HSE gives Mn2SrF6 (space group No. 162) a computed min. direct gap of 4.84 eV, a mass per unit volume of 3.73 g/cc and a decomposition energy ΔE_d (compound minus competing phases) of 23 meV per atom.
r²SCAN predicts that zinc oxide (space group No. 223) has a B_0 of 120 GPa. Experiment gives ZnO (P63mc) a bulk modulus of 144 GPa.